Calculated properties

TaNbSb2O10 (Pm)
functional: DFT (PBEsol)
calculated band-gap energy: 0.84 eV

B2 CoAl (Pm-3m)
functional: DFT-LDA
DOS near EF (about ±0.2 eV): 0.389 states/eV per atom

NbWTi2O8 (Pm)
functional: r2SCAN meta-GGA
DOS near EF (about ±0.4 eV): 0.410 states/eV per atom

Al4SbAs3 (P-43m)
functional: PET-OMat-S (machine-learned potential)
wavenumber of the lowest-lying optical phonon at the Brillouin zone centre (negative if imaginary): 80.22 cm^-1